Formula  Case  Theory  Remark  C_Q (e²qQ/h) of ⁶⁷Zn [MHz]
amorphous In-Ga-Zn-O (In:Ga:Zn = 3:1:2)  Zn atom (bonded to 4 O; 2.33 Å from the defect) at interstitial H (charge -1; as a hydroxyl; nearest metals Zn at 2.3 Å, Zn at 2.5 Å, In at 2.6 Å, In at 2.6 Å and In at 2.9 Å)  HSE06 on r2SCAN geometries  such values missed their lab check; a learned potential made the glass; it may ionize in a larger cell; metals trap two of the electrons, and in HSE06 such forms are almost never as stable as charge +1  17.3